{"formula": "monoclinic BaN2", "sg": "C2/c, No. 15", "xc": "HISS+SOC", "calculated bandgap energy [eV]": 0.00}
{"formula": "rhombohedral CsRbK2ZnSb2", "sg": "R3m, No. 160", "case": "keeping the CsRbK2ZnAs2 lattice", "xc": "HSE", "remark": "without LO-TO splitting", "top zone-centre optical mode [cm-1]": 317}
{"formula": "Pt3Pd5", "sg": "R-3m", "xc": "OFR2", "N(E) within ~0.2 eV of E_F [states/eV per atom]": 1.995}
{"formula": "tetragonal AuAg2Zn", "sg": "I4/mmm, No. 139", "xc": "r²SCAN", "N(E) within ~0.2 eV of E_F [states/eV per atom]": 0.262, "Fermi velocity averaged over the Fermi surface [10⁵ m/s]": 13.45, "intraband plasma frequency ω_p (isotropic average) [eV]": 8.648, "unscreened plasma energy in the basal plane [eV]": 8.536, "Drude ħω_p (c-axis component) [eV]": 8.868, "directionally averaged resistivity–mean free path product [10⁻¹⁶ Ω m²]": 8.984}